DFT results

## AgInHfS₃ (Cmcm)
r2SCAN meta-GGA results
formation energy per atom: -1.07 eV/atom

## VPdAl₂ (P4/mmm)
r2SCAN meta-GGA results
formation energy per atom: -0.58 eV/atom